crystal  system  functional  remark  result
pristine W(110)  reaction [S]* + Si2Cl6 → Cl* + [S]Si(SiCl3)Cl2* at a full inhibitor layer of butanethiol (bound by BuSH → C4H9* + S* + ½ H2; 2.7 per nm²), surface cell area 1.48 nm², p = 10 Pa  transition-state theory on r2SCAN+rVV10  not checked against measurements; an unconfirmed saddle; with estimated vibrations  lg(A/s⁻¹) for the forward reaction of the adsorbed reactant, T = 400 °C 12.4; log10 of the forward rate constant from the adsorbed state (s⁻¹) at 400 °C 3.7
amorphous Al2O3 with 7.2 OH per nm²  reaction MoCl5 → MoCl4* + Cl* at a full inhibitor layer of ethanol (bound by EtOH + OH* → C2H5O* + H2O; 5.4 per nm²), 1.11 nm² cell, gas at 10 Pa  transition-state theory on r2SCAN+rVV10  not checked against measurements; from a constrained structure, not a true saddle; one patch of a glass that a learned potential made; the slab has a lower form; the top may be a constrained point on the way into the layer; with estimated vibrations  lg(A/s⁻¹) for the forward reaction of the adsorbed reactant, T = 400 °C 15.0; log10 of the forward rate constant from the adsorbed state (s⁻¹) at 400 °C 5.1
pristine Ru(0001)  reaction Ru(PhEt)(Et-chd) → Ru(PhEt)* + Et-chd* (Ru(PhEt)(Et-chd) = (1-ethyl-1,4-cyclohexadiene)(ethylbenzene)ruthenium) at a full inhibitor layer of butylphosphonic acid (bound by BuPO3H2 → PC4H10O3* + ½ H2; 5.7 per nm²), less one molecule per cell,, surface cell area 1.57 nm², p = 10 Pa  transition-state theory on r2SCAN+rVV10  not checked against measurements; from a constrained structure, not a true saddle; the inhibitors move aside, over an unknown barrier; the reference layer relaxed to a lower form; with estimated vibrations  lg(A/s⁻¹) for the forward reaction of the adsorbed reactant, T = 250 °C 15.0; log10 of the forward rate constant from the adsorbed state (s⁻¹) at 250 °C -57.7
amorphous SiO2 with 4.1 OH per 100 Å² of surface  reaction O-H* + RuO4 → O-RuO3(OH)* at a full inhibitor layer of butylphosphonic acid (bound by BuPO3H2 + OH* → PC4H10O3* + H2O; 3.4 per nm²), less one molecule per cell,, surface cell area 1.45 nm², p = 10 Pa  transition-state theory on r2SCAN+rVV10  not checked against measurements; an unconfirmed saddle; one patch of a glass that a learned potential made; the slab has a lower form; with estimated vibrations  lg(A/s⁻¹) for the forward reaction of the adsorbed reactant, T = 250 °C 11.2; log10 of the forward rate constant from the adsorbed state (s⁻¹) at 250 °C -1.5
pristine Cu(111)  reaction RuO4 → RuO3* + O* at a full inhibitor layer of benzotriazole (bound by benzotriazole → C6H4N3* + ½ H2; 4.7 per nm²), less one molecule per cell,, surface cell area 1.48 nm², p = 10 Pa  transition-state theory on r2SCAN+rVV10  not checked against measurements; from a constrained structure, not a true saddle; its electronic state is in doubt; the adsorbed precursor is ionized, so this holds only at about one per cell; the inhibitors move aside, over an unknown barrier; the rate leaves out the wait in a deeper state, so may be far too fast; the top may be a constrained point on the way into the layer; with estimated vibrations  lg(A/s⁻¹) for the forward reaction of the adsorbed reactant, T = 250 °C 12.1; log10 of the forward rate constant from the adsorbed state (s⁻¹) at 250 °C 9.4
wurtzite CoO(0001) with 5.7 bridging OH per nm² (a model of cobalt's native oxide)  reaction Hf(NEtMe)4 → Hf(NEtMe)3* + NEtMe* (with further changes of bonds; Hf(NEtMe)4 = tetrakis(ethylmethylamido)hafnium), 1.40 nm² cell, gas at 10 Pa  transition-state theory on r2SCAN+rVV10  this method missed its lab check on sticking probabilities; a higher saddle may lie on the way; includes a rearrangement of the surface; with estimated vibrations  lg(A/s⁻¹) for the forward reaction of the adsorbed reactant, T = 250 °C 13.6; log10 of the forward rate constant from the adsorbed state (s⁻¹) at 250 °C 5.2
amorphous HfO2 with 6.7 OH per 100 Å² of surface  reaction O-[C3H9Si]* + Hf(OtBu)4 → O-Hf(OtBu)3* + [C3H9Si]OtBu (Hf(OtBu)4 = tetrakis(tert-butoxo)hafnium) at a full inhibitor layer of (dimethylamino)trimethylsilane (bound by SiMe3(NMe2) + H* → SiC3H9* + C2H7N; 2.5 per nm²), less one molecule per cell,, surface cell area 1.19 nm², p = 10 Pa  transition-state theory on r2SCAN+rVV10  not checked against measurements; an unconfirmed saddle; crowded by its periodic images; one patch of a glass that a learned potential made; with estimated vibrations  lg(A/s⁻¹) for the forward reaction of the adsorbed reactant, T = 250 °C 8.9; log10 of the forward rate constant from the adsorbed state (s⁻¹) at 250 °C -9.2
bare Mo(110)  reaction Hf(NMe2)4 → Hf(NMe2)3* + NMe2* (Hf(NMe2)4 = tetrakis(dimethylamido)hafnium) at a full inhibitor layer of bis(dimethylamino)dimethylsilane (bound by SiMe2(NMe2)2 → SiC6H17N2* + ½ H2; 2.0 per nm²), 1.54 nm² cell, gas at 10 Pa  transition-state theory on r2SCAN+rVV10  not checked against measurements; from a constrained structure, not a true saddle; the inhibitors move aside, over an unknown barrier; with estimated vibrations  lg(A/s⁻¹) for the forward reaction of the adsorbed reactant, T = 250 °C 9.0; log10 of the forward rate constant from the adsorbed state (s⁻¹) at 250 °C -26.9